{"compound": "bare W(110) slab", "system": "reaction Hf(NMe2)4 → Hf(NMe2)3* + NMe2* (Hf(NMe2)4 = tetrakis(dimethylamido)hafnium) at a full inhibitor layer of butanal (bound by butanal → C4H7O* + ½ H2; 4.0 per nm²), less one molecule per cell,, 1.48 nm² cell", "method": "r2SCAN+rVV10", "remark": "not checked against measurements", "transition-state energy relative to the separated reactants [eV]": -0.85, "activation barrier from the adsorbed state [eV]": 0.33, "change in transition-state energy due to the inhibitor (inhibited − uninhibited, most favorable site on each) [eV]": 2.73, "reaction energy to the adsorbed products, relative to the separated reactants [eV]": -1.19}
{"compound": "amorphous Si3N4 with 4.3×10¹⁴ cm⁻² NH2 and 4.3×10¹⁴ cm⁻² NH", "system": "reaction [C2H3O2]* + Hf(NO3)4 → NO3* + [C2H3O2]Hf(NO3)3 at a full inhibitor layer of acetic acid (bound by AcOH + NH2* → C2H3O2* + NH3; 4.3 per nm²), 1.16 nm² cell", "method": "rev-vdW-DF2//r2SCAN+rVV10", "remark": "not checked against measurements; from a constrained structure, not a true saddle; its edge-sharing tetrahedra may be unusually reactive; one patch of a glass that a learned potential made; the slab has a lower form", "transition-state energy relative to the separated reactants [eV]": 1.60, "activation barrier from the adsorbed state [eV]": 2.70}
{"compound": "amorphous SiO2 with 4.1 OH/nm²", "system": "reaction [C2H3O2]* + Hf(OtBu)4 → OtBu* + [C2H3O2]Hf(OtBu)3 (Hf(OtBu)4 = tetrakis(tert-butoxo)hafnium) at a full inhibitor layer of acetic acid (bound by AcOH + OH* → C2H3O2* + H2O; 3.4 per nm²), less one molecule per cell,, 1.45 nm² cell", "method": "rev-vdW-DF2//r2SCAN+rVV10", "remark": "not checked against measurements; one patch of a glass that a learned potential made; the slab has a lower form", "transition-state energy relative to the separated reactants [eV]": 0.10, "activation barrier from the adsorbed state [eV]": 1.02, "reaction energy to the adsorbed products, relative to the separated reactants [eV]": -0.17, "overall energy change of reaction from isolated reactants to isolated products [eV]": -0.51}
{"compound": "bare Cu(111) slab", "system": "reaction C4H4N* + H2O → pyrrole + OH* at a full inhibitor layer of pyrrole (bound by pyrrole → C4H4N* + ½ H2; 4.0 per nm²), 1.48 nm² cell", "method": "optB88-vdW//r2SCAN+rVV10", "remark": "r2SCAN+rVV10 missed its lab check on layers' densities and losses", "transition-state energy relative to the separated reactants [eV]": -0.18, "reaction energy to the adsorbed products, relative to the separated reactants [eV]": -0.41, "reaction energy between isolated reactants and isolated products, surface annealed [eV]": 0.42}